DFT results

At the revPBE level, monoclinic LaYNb2O8 [C2] (remark: doubtful: it includes the strain energy of another functional's geometry) shows a ΔE_f of -3.00 eV/atom.
At the r²SCAN level, Nb shows a N(E) within ~0.4 eV of E_F of 1.335 states/eV per atom.
According to PBE+D3(BJ), a neutral sulfur vacancy (site 1 of 3) in trigonal NbSnS3Se [P3m1] (24-atom simulation cell) has a N(E) within ~0.4 eV of E_F of 0.348 states/eV per atom.
According to MACE-MPA-0 (machine-learned potential), tetragonal Hf2GeSiO8 [I-4] has a C44 of 76.53 GPa, a frequency of the highest optical mode at Γ in the computed cell of 805.3 cm⁻¹, a Poisson's ratio (Voigt–Reuss–Hill average) of 0.311, a longitudinal sound velocity v_l (polycrystalline) of 6.669 km s⁻¹, a transverse wave speed c_T in a polycrystalline solid of 3.494 km s⁻¹ and a Debye characteristic temperature from elastic data of 535.5 K.
According to vdW-DF-cx, the (0001) surface of RbSn3 [P63/mmc] (10.7 Å film) has an ionization potential (IP) of 3.35 eV.
At the r²SCAN level, orthorhombic In3GaPSb3 [Amm2] shows a lattice parameter a of 4.435 Å, a cell length b of 8.903 Å, a c of 12.61 Å, a mass per unit volume of 5.406 g/cm3, a mean nearest-neighbour (NN) spacing of 2.618 Å and an average bond length from Ga to its 4 closest atoms of 2.651 Å.
At the HSE06@PBE level, monoclinic InAl5N6 [Cm] shows a computed widest gap in the density of states around E_F of 3.910 eV and a computed HOMO-LUMO gap of 3.910 eV.
As measured, bulk AlN (wurtzite, P63mc) has a band gap of 6.2 eV (300 K, direct). At the HSE06@PBE level, an AlN(10-10) slab (10.8 Å thick film) shows a computed E_g of 3.96 eV.
According to LDA, a rhombohedral InBAs2(11-20) slab [R3m] (7.6 Å thick film) has an E_vac − E_CBM of 4.48 eV.
According to PBE0@PBE, a rhombohedral Al2PAs(11-20) slab [R3m] (9.9 Å thick film) has an E_vac − E_CBM of 4.15 eV.
At the PBE level, Mg2Hg2SeTe3 [Pmm2] shows an atomic volume of 33.8 Å3/atom.
At the PBEsol level, a monoclinic Ni3Sn2Bi2(110) slab [C2/m] (11.6 Å thick film) shows an E_surf of 0.96 J/m^2.
According to PBEsol, a neutral K interstitial in K2Sn2O3 [I213] (28-atom cell) (remark: doubtful) has a net spin magnetization integrated over the cell of 0.188 μ_B and a largest single-site spin moment (m_max) of 0.010 μ_B.
At the LDA level, rhombohedral YCoO3 [R-3c] (remark: doubtful: the gap is so narrow that the bands may be inverted) shows an average electron effective mass of 4.85 m₀.
At the MACE-MPA-0 (machine-learned potential) level, cubic Yb4S3O [Pm-3m] shows a VRH shear modulus G of 34.17 GPa, an E_Hill of 86.97 GPa, a frequency of the highest optical mode at Γ in the computed cell of 249.2 cm⁻¹, a Poisson's ratio (Voigt–Reuss–Hill average) of 0.272, a longitudinal sound velocity v_l (polycrystalline) of 3.653 km s⁻¹ and a transverse wave speed c_T in a polycrystalline solid of 2.043 km s⁻¹.
According to PBE, monoclinic CoSb2 [P21/c] has a N(E) within ~0.4 eV of E_F of 0.264 states/eV per atom.